harmonic transition-state theory on rev-vdW-DF2 predicts that the reaction cyclo[CCCHCHCH]* → CCHCHCHC* on Mo/Si-terminated tetragonal MoSi2(110) (remark: this method missed its lab check on barriers; a much lower path may exist) has a log₁₀ of the forward rate constant kf (s⁻¹) at 200 °C of -5.5, a log₁₀ of the forward rate constant kf (s⁻¹) at 300 °C of -1.9, a log₁₀ of the forward rate constant kf (s⁻¹) at 400 °C of 0.6 and a log10(k_rev/s⁻¹) at 300 °C of 1.0.
harmonic transition-state theory on RPBE//rev-vdW-DF2 predicts that the Ir(CO)3 + AlH3Cl → IrH(CO)3 + AlH2Cl reaction with all species adsorbed on Al/Ir-terminated IrAl(110) (remark: a bond is so stretched that an adsorbate may be little more than its pieces) has a log10 of the forward rate constant in s⁻¹ at 200 °C, per site at unit coverages of 5.0, a log10 of the forward rate constant in s⁻¹ at 300 °C, per site at unit coverages of 6.4, a log10 of the forward rate constant in s⁻¹ at 400 °C, per site at unit coverages of 7.4 and a log₁₀(k_−1/s⁻¹), reverse step, per site with θ = 1 for each reacting adsorbate, T = 300 °C of 3.5.
harmonic transition-state theory on r²SCAN+rVV10//rev-vdW-DF2 predicts that the elementary step CH2CC(O)CHCCC* + O* → CHCC(O)CHCCC* + OH* on Ir(211) (remark: the same calculation in rev-vdW-DF2 missed its lab check on barriers; a much lower path may exist) has a log10 of the forward rate constant in s⁻¹ at 200 °C, per site at unit coverages of -9.1, a log10 of the forward rate constant in s⁻¹ at 300 °C, per site at unit coverages of -5.4, a log10 of the forward rate constant in s⁻¹ at 400 °C, per site at unit coverages of -2.7 and a log₁₀(k_−1/s⁻¹), reverse step, per site with θ = 1 for each reacting adsorbate, T = 300 °C of -5.0.
harmonic transition-state theory on r²SCAN+rVV10//rev-vdW-DF2 gives the reaction [CH3][N]1[Si]2[N]([CH3])[C]12[CH3]* → cyclo[C(CH3)N(CH3)SiN(CH3)]* on Ru(10-11) (remark: the same calculation in rev-vdW-DF2 missed its lab check on barriers; a bond is so stretched that an adsorbate may be little more than its pieces; the barrier may be far too high, as the path may not begin at the reactant's lowest pose; further bonds break past the saddle) a log₁₀ of the forward rate constant kf (s⁻¹) at 200 °C of 6.7, a log₁₀ of the forward rate constant kf (s⁻¹) at 300 °C of 7.9 and a log₁₀ of the forward rate constant kf (s⁻¹) at 400 °C of 8.8.
harmonic transition-state theory on optB88-vdW//rev-vdW-DF2 predicts that the reaction cyclo[C(CH2CH3)(O)CHCHCHCHCH]* → PhEt* + O* on Mo(321) (PhEt: ethylbenzene) (remark: the same calculation in rev-vdW-DF2 missed its lab check on barriers) has a log₁₀ of the forward rate constant kf (s⁻¹) at 200 °C of 10.6, a log₁₀ of the forward rate constant kf (s⁻¹) at 300 °C of 11.0, a log₁₀ of the forward rate constant kf (s⁻¹) at 400 °C of 11.2 and a log₁₀(k_−1/s⁻¹), reverse step, per site with θ = 1 for each reacting adsorbate, T = 300 °C of -2.9.
harmonic transition-state theory on RPBE//rev-vdW-DF2 gives the surface reaction Ti(CH3)Cl2_ads → TiCl2_ads + CH3_ads on Al3Ti(110), Al termination a log₁₀ of the forward rate constant kf (s⁻¹) at 200 °C of 9.1, a log₁₀ of the forward rate constant kf (s⁻¹) at 300 °C of 9.9, a log₁₀ of the forward rate constant kf (s⁻¹) at 400 °C of 10.5 and a log₁₀(k_−1/s⁻¹), reverse step, per site with θ = 1 for each reacting adsorbate, T = 300 °C of 8.8.
harmonic transition-state theory on RPBE//rev-vdW-DF2 gives the reaction of adsorbed PtCl2(CO)2 with adsorbed H to give adsorbed PtCl(CO)2 and HCl on silicon-terminated PtSi(011) (lattice constants b < a < c) (remark: a pose with a barely broken bond is lower; further bonds break past the saddle) a log10 of the forward rate constant in s⁻¹ at 200 °C, per site at unit coverages of 6.4, a log10 of the forward rate constant in s⁻¹ at 300 °C, per site at unit coverages of 7.6 and a log10 of the forward rate constant in s⁻¹ at 400 °C, per site at unit coverages of 8.5.
harmonic transition-state theory on optB88-vdW//rev-vdW-DF2 predicts that dissociation of adsorbed SiClF3 into SiClF2* and F* on Si-terminated TaSi2(10-12) (remark: the same calculation in rev-vdW-DF2 missed its lab check on barriers; the saddle is mainly another motion than the bond's breaking) has a log₁₀ of the forward rate constant kf (s⁻¹) at 200 °C of 5.5, a log₁₀ of the forward rate constant kf (s⁻¹) at 300 °C of 6.6, a log₁₀ of the forward rate constant kf (s⁻¹) at 400 °C of 7.3, a log₁₀(k_−1/s⁻¹), reverse step, per site with θ = 1 for each reacting adsorbate, T = 300 °C of 4.1 and a log10 of the reaction probability per incident gas molecule at 300 °C of -6.2.